α-quartz silica, rhenium-on-silicon substitution, charge +1, spin 1, about C2 symmetry, nucleus: Si with 4 O at 1.60 to 1.66 Å, 3.21 Å from the atom with the most spin, mean of 2 alike
functional: DD-PBE0 on HSE06 geometries
∫(ρ↑ − ρ↓) dV over the atom's Voronoi cell: 0.007 electrons

baddeleyite-type hafnium oxide, pair made of a copper interstitial defect and a magnesium-on-hafnium substitution, charge 0, spin 1/2, about C1 symmetry, nucleus: Hf with 7 O at 2.07 to 2.22 Å and 1 Cu at 2.65 Å, 2.65 Å from the atom with the most spin
functional: DD-PBE0 on HSE06 geometries
∫(ρ↑ − ρ↓) dV over the atom's Voronoi cell: -0.005 electrons

HfZrO4 (Pc), Al on Zr's site next to W on Hf's site, polar orthorhombic phase, Hf and Zr in alternate (001) planes, charge -2, spin 3/2, about C1 symmetry, nucleus: Zr with 7 O at 2.02 to 2.41 Å, 3.06 Å from the atom with the most spin
functional: PBEsol on HSE06 geometries
∫(ρ↑ − ρ↓) dV over the atom's Voronoi cell: 0.103 electrons

wurtzite AlN (P63mc), Sc on Al's site next to Zr on Al's site, charge 0, spin 1/2, about C1 symmetry, nucleus: Sc with 4 N at 2.05 to 2.10 Å, part of the defect, 3.02 Å from the atom with the most spin
functional: PBEsol on HSE06 geometries
∫(ρ↑ − ρ↓) dV over the atom's Voronoi cell: 0.275 electrons

4H-SiC (P63mc), B on Si's site next to F on C's site, 4H polytype, charge +1, spin 1/2, on the hexagonal site of Si and the quasi-cubic site of C, about C1 symmetry, nucleus: Si with 1 F at 1.83 Å and 3 C at 1.83 to 1.85 Å, 3.47 Å from the atom with the most spin
functional: DD-PBE0 on HSE06 geometries
remark: this charge is never the stable one
∫(ρ↑ − ρ↓) dV over the atom's Voronoi cell: 0.037 electrons

GaAs (gallium arsenide), pair made of a sulfur-on-arsenic substitution and an oxygen-on-arsenic substitution, charge +1, spin 1/2, about Cs symmetry, nucleus: As with 4 Ga at 2.45 to 2.46 Å, 6.23 Å from the atom with the most spin, mean of 2 alike
functional: PBEsol on HSE06 geometries
remark: this charge is never the stable one
∫(ρ↑ − ρ↓) dV over the atom's Voronoi cell: 0.019 electrons

A-type lanthanum oxide, pair made of interstitial oxygen and interstitial oxygen, charge -1, spin 1/2, about C1 symmetry, nucleus: La with 8 O at 2.34 to 2.87 Å, 2.71 Å from the atom with the most spin
functional: DD-PBE0 on HSE06 geometries
remark: this charge is never the stable one
∫(ρ↑ − ρ↓) dV over the atom's Voronoi cell: -0.005 electrons

zinc-blende SiGe (F-43m), Re on Si's site, an ordered alloy, charge +1, spin 1, about Td symmetry, nucleus: Si with 4 Ge at 2.40 Å, 7.85 Å from the atom with the most spin, mean of 12 alike
functional: hybrid DFT (HSE06)
remark: a mean over unlike nuclei or directions
∫(ρ↑ − ρ↓) dV over the atom's Voronoi cell: 0.000 electrons